DFT results

PtCo2Si6 (#164)
functional: MACE-MPA-0 (machine-learned potential)
minimum optical phonon frequency ω_min at the Γ point (imaginary modes negative): 60.94 1/cm

CdPbI4 (#156), biaxial ε∥ = +3.6%, (0001) plane
functional: PBE+D3(BJ)
minimum optical phonon frequency ω_min at the Γ point (imaginary modes negative): 16.63 1/cm

omega-elemental tantalum
functional: rev-vdW-DF2
minimum optical phonon frequency ω_min at the Γ point (imaginary modes negative): -111.9 1/cm

HfO2 (hafnium(IV) oxide), 2D sheet, biaxially strained in plane by +1.2%
functional: PET-MAD-S 1.6 (machine-learned potential)
minimum optical phonon frequency ω_min at the Γ point (imaginary modes negative): 250.5 1/cm

CaH2O2, 2D sheet, biaxially strained in plane by -3%
functional: DFT (PBEsol)
minimum optical phonon frequency ω_min at the Γ point (imaginary modes negative): 239.9 1/cm

CoSe (cobalt monoselenide) (#194)
functional: DFT-LDA
minimum optical phonon frequency ω_min at the Γ point (imaginary modes negative): 108.8 1/cm

CuNaCl2 (#38)
functional: PET-OMAD-S (machine-learned potential)
minimum optical phonon frequency ω_min at the Γ point (imaginary modes negative): -91.71 1/cm

ZrTiO4 (zirconium titanate) (#65)
functional: DFT (PBEsol)
remark: doubtful
minimum optical phonon frequency ω_min at the Γ point (imaginary modes negative): -165.6 1/cm

Hf3S4Se2 (#164), biaxial ε∥ = -1%, (0001) plane
functional: PBE+D3(BJ)
minimum optical phonon frequency ω_min at the Γ point (imaginary modes negative): 20.76 1/cm

Ga4PSb3 (#115), with the lattice vectors of In4PSb3
functional: DFT (PBEsol)
minimum optical phonon frequency ω_min at the Γ point (imaginary modes negative): 47.19 1/cm

rock-salt titanium(III) nitride (#225), biaxial ε∥ = +0.75%, (110) plane
functional: PET-OMat-S (machine-learned potential)
minimum optical phonon frequency ω_min at the Γ point (imaginary modes negative): 468.6 1/cm

AlInO3, 2D sheet, with the lattice vectors of GaAlO3
functional: DFT (PBEsol)
minimum optical phonon frequency ω_min at the Γ point (imaginary modes negative): -39.77 1/cm

ZnCdSSe (#156)
functional: Stillinger-Weber (force field)
minimum optical phonon frequency ω_min at the Γ point (imaginary modes negative): 89.46 1/cm

Si2GeSn (P-4m2), +2% biaxial strain in the (001) plane, other dimensions held
functional: PET-MAD-S 1.6 (machine-learned potential)
minimum optical phonon frequency ω_min at the Γ point (imaginary modes negative): 91.93 1/cm

ZrRu3C (Pm-3m)
functional: PBE+rVV10L
minimum optical phonon frequency ω_min at the Γ point (imaginary modes negative): 162.4 1/cm

MgGeN2 (magnesium germanium nitride) (#156), under uniaxial strain of +3% in the [0001] direction
functional: r2SCAN meta-GGA
minimum optical phonon frequency ω_min at the Γ point (imaginary modes negative): 161.8 1/cm

TaSiC2 (P-4m2)
functional: MACE-MPA-0 (machine-learned potential)
minimum optical phonon frequency ω_min at the Γ point (imaginary modes negative): 173.4 1/cm

Al2FeLaO6 (#155)
functional: PET-OMat-S (machine-learned potential)
remark: not the ground state
minimum optical phonon frequency ω_min at the Γ point (imaginary modes negative): -211.7 1/cm

Ga2CdPdBa (#129)
functional: MACE-MPA-0 (machine-learned potential)
minimum optical phonon frequency ω_min at the Γ point (imaginary modes negative): 47.38 1/cm

HfSSe (#10), +3% biaxial (100) strain at constant perpendicular cell length
functional: rev-vdW-DF2
minimum optical phonon frequency ω_min at the Γ point (imaginary modes negative): 33.52 1/cm

NiSi2 (nickel disilicide) (#225), under uniaxial strain of -3% in the [110] direction
functional: PET-MAD-S 1.6 (machine-learned potential)
minimum optical phonon frequency ω_min at the Γ point (imaginary modes negative): 317.0 1/cm

HgTe (P3221)
functional: PBE+D3(BJ)-ATM+SOC
minimum optical phonon frequency ω_min at the Γ point (imaginary modes negative): 24.15 1/cm

hexagonal close-packed osmium, biaxial ε∥ = +2.25%, (0001) plane
functional: DFT (PBEsol)
minimum optical phonon frequency ω_min at the Γ point (imaginary modes negative): 167.0 1/cm

NiPt5Co2Si8 (#8)
functional: MACE-MPA-0 (machine-learned potential)
minimum optical phonon frequency ω_min at the Γ point (imaginary modes negative): 60.63 1/cm

InGaN2 (P-4m2), +3.6% shear strain between [110] and [001]
functional: DFT (PBEsol)
minimum optical phonon frequency ω_min at the Γ point (imaginary modes negative): 145.9 1/cm

LuBiO3 (#156)
functional: DFT (PBE)
minimum optical phonon frequency ω_min at the Γ point (imaginary modes negative): 77.76 1/cm
mean high-frequency relative permittivity: 6.077
directionally averaged long-wavelength refractive index: 2.465

SnAg3 (#139)
functional: PET-OMat-S (machine-learned potential)
minimum optical phonon frequency ω_min at the Γ point (imaginary modes negative): 77.09 1/cm

SnHfO4 (#65), under uniaxial strain of -2.4% in the [001] direction
functional: DFT (PBEsol)
minimum optical phonon frequency ω_min at the Γ point (imaginary modes negative): 120.2 1/cm

Al5P3As2 (#119)
functional: PBEsol+D3(BJ)
minimum optical phonon frequency ω_min at the Γ point (imaginary modes negative): 76.93 1/cm

InBN2 (#160)
functional: PET-OMAD-S (machine-learned potential)
minimum optical phonon frequency ω_min at the Γ point (imaginary modes negative): 190.5 1/cm

PbZnS2 (P63mc)
functional: r2SCAN+rVV10
minimum optical phonon frequency ω_min at the Γ point (imaginary modes negative): 23.86 1/cm

TiWCP (P-6m2)
functional: PET-MAD-S 1.6 (machine-learned potential)
minimum optical phonon frequency ω_min at the Γ point (imaginary modes negative): 89.81 1/cm